DFT results

1. bare W(110) surface, reaction HfCp2Me2 → Hf(C5H5)2Me* + Me* (HfCp2Me2 = bis(cyclopentadienyl)dimethylhafnium) at a full inhibitor layer of 3-hexyne (bound by hexyne → C6H9* + ½ H2; 3.4 per nm²), 1.48 nm² slab cell, gas phase at 10 Pa: transition-state theory on r2SCAN+rVV10 (remark: not checked against measurements; a product has no bond to the surface, and might desorb; with estimated vibrations) log10 of the site-normalised net rate (s⁻¹) at 150 °C, parallel reactions not considered -32.5, log10 of the site-normalised net rate (s⁻¹) at 250 °C, parallel reactions not considered -27.0, log10 of the site-normalised net rate (s⁻¹) at 350 °C, parallel reactions not considered -23.7
2. low-density amorphous structure of InGaZnO4 at 5.24 grams per cubic centimetre, Ga atom (bonded to 4 O; 2.57 Å from the defect) at interstitial H (charge -1; as a hydroxyl; nearest metals Ga at 2.6 Å, In at 2.7 Å, In at 2.7 Å, In at 2.9 Å and Zn at 3.0 Å): HSE06 on r2SCAN geometries (remark: such values missed their lab check; a learned potential made the glass; metals trap two of the electrons, and in HSE06 such forms are almost never as stable as charge +1; includes a lasting rearrangement of the glass) ⁷¹Ga QCC (C_Q) -14.5 MHz
3. GaAs [F-43m, no. 216], V_As at the (110) APB, after shear displacement parallel to the boundary plane, starting from the ideal structure, defect charge q = +1: PBEsol on rescaled r2SCAN geometries (VASP) (remark: not checked against measurements; the reference site may not be converged) E_seg at the site nearest the fault plane, negative for binding -0.750 eV
4. the gas-phase reaction Hf(NMe2)3(NEt2) → Hf(NMe2)3 + NEt2: a collision-limit estimate on ωB97M-V//PBE0-D3(BJ) (remark: not checked against measurements) upper-bound log10 k(p→∞) at 200 °C, with k in s⁻¹ -23.6, upper-bound log10 k(p→∞) at 300 °C, with k in s⁻¹ -16.0, upper-bound log10 k(p→∞) at 400 °C, with k in s⁻¹ -10.7
5. MoSi2 [I4/mmm, no. 139], unsupported 0.23-nm-thick nanosheet with (110) faces, made, 1-atomic-layer slab: RPBE on rescaled r2SCAN geometries (remark: not checked against measurements) excess energy with respect to bulk at 0 K 1.559 eV per atom, effective surface energy γ_eff at 0 K (excess energy per nominal area) 2.08 J/m2
6. bare Cu(111) surface, reaction Ru(dmbd)(CO)3 → Ru(dmbd)(CO)2* + CO* (Ru(dmbd)(CO)3 = tricarbonyl(2,3-dimethylbutadiene)ruthenium) at a full inhibitor layer of 3-hexyne (bound by hexyne → C6H9* + ½ H2; 2.7 per nm²), surface cell area 1.48 nm²: r2SCAN+rVV10 Bader net atomic charge of the reacting Cu at the saddle point 0.17 e, Bader net atomic charge of the reacting Ru at the saddle point 0.80 e, Bader net atomic charge of the reacting C at the saddle point 1.14 e
7. amorphous In-Zn mixed oxide with a molar In-to-Zn ratio of 1:1, In atom (bonded to 6 O; 2.85 Å from the defect) at interstitial H (charge +1; as a hydroxyl; nearest metals In at 2.6 Å, In at 2.6 Å, In at 2.7 Å, In at 2.8 Å and In at 2.8 Å): r2SCAN (remark: not checked against measurements; a learned potential made the glass; includes a lasting rearrangement of the glass; without the cell's charged background, about 0.2 eV higher per unit of positive charge; with the core hole its sign may differ) initial-state chemical shift of the In 1s binding energy from its mean in the defect-free film -0.13 eV, initial-state chemical shift of the In 1s XPS binding energy from the same atom's defect-free value -0.17 eV
8. an O vacancy near the interface of La-doped HfO2/SiO2 on Si(001), 0.2 Å into the amorphous HfO2 from interface 2, the first interface of SiO2 with HfO2, total charge +1, reaction: H in the O vacancy → the vacancy + H on a nearby anion: r2SCAN + harmonic transition-state theory (remark: one path at one site in one model; only H's modes are counted; no tunnelling; not checked against measurements) hydrogen-to-deuterium isotope effect on the forward reaction rate at 125 °C 2.3, hydrogen-to-deuterium isotope effect on the forward reaction rate at 400 °C 1.8
9. Mo5Si3 (100) surface [I4/mcm, no. 140], outer planes as cut: Mo2Si2/Mo2/Si2/Mo2 at depths of 0.0/0.7/1.6/2.2 Å, axes: 9.7 × 9.7 × 4.9 Å: rev-vdW-DF2 (remark: not checked against measurements) surface energy γ (at mid-range chemical potentials) 3.2 J/m2, surface energy γ (Si-poor limit) 3.2 J/m2, surface energy γ (Si-rich limit) 3.2 J/m2
10. the gas-phase dissociation pyridazine → C4H3N2 (SMILES [c]1ccnnc1) + H: B2GP-PLYP-D3(BJ)//ωB97X-D3(BJ) (remark: not checked against measurements) BDE(0 K) 4.77 eV
11. a-SiO2 slab with 4.1 surface OH per nm², reaction [CHO2]* + Ru(EtCp)2 → EtCp* + [CHO2]Ru(EtCp) (Ru(EtCp)2 = bis(ethylcyclopentadienyl)ruthenium) at a full inhibitor layer of HCOOH (bound by HCOOH + OH* → CHO2* + H2O; 4.1 per nm²), less one molecule per cell,, surface cell area 1.45 nm²: HSE06-D3(BJ)//r2SCAN+rVV10 (remark: not checked against measurements; one patch of a glass that a learned potential made; the slab has a lower form) adsorbed-product state energy with respect to the isolated reactants 1.61 eV
12. gaseous TaF3(OSiMe3), name: trifluoro(trimethylsiloxo)tantalum: ωB97M-V//ωB97X-D3(BJ) (remark: not checked against measurements) adiabatic EA 1.65 eV